{"compound": "Ta₃Ni₂Ga", "space_group": "C2/m", "method": "r²SCAN", "remark": "the magnetic order is undecided", "magnetic moment per atom [μB per atom]": 0.03}
{"compound": "Ga₂SiO₅", "space_group": "Cmc2₁", "method": "r²SCAN", "magnetic moment per atom [μB per atom]": 0.00}
{"compound": "Al4As2Se3", "space_group": "Fdd2", "method": "r2SCAN+rVV10", "magnetic moment per atom [μB per atom]": 0.00}
{"compound": "ZrTa₂Zn", "space_group": "Pmma", "method": "r²SCAN", "magnetic moment per atom [μB per atom]": 0.00}
{"compound": "zinc tetraphosphide", "space_group": "P2₁/c", "method": "r²SCAN", "magnetic moment per atom [μB per atom]": 0.00}
{"compound": "Y5B", "space_group": "R-3m", "method": "r²SCAN", "remark": "the magnetic order is undecided", "magnetic moment per atom [μB per atom]": 0.44}
{"compound": "Bi₂CuInO₆", "space_group": "P2₁/c", "method": "r2SCAN+rVV10", "magnetic moment per atom [μB per atom]": 0.00}
{"compound": "GaCrMoTe₄", "space_group": "C2/m", "method": "r2SCAN+rVV10", "remark": "the magnetic order is undecided", "magnetic moment per atom [μB per atom]": 0.00}